Simulation summary

Task: estimate the DD-PBE0 on HSE06 geometries result for S on O's site next to Ta on Hf's site in monoclinic HfO2 (P21/c) (charge -1, spin 1, on the O site with 3 Hf at a mean 2.08 Å, about C1 symmetry).
Answer: net spin on all the Hf atoms 0.22 electrons, net spin on all the O atoms 0.49 electrons, net spin on all the S atoms 0.06 electrons and net spin on all the Ta atoms 1.23 electrons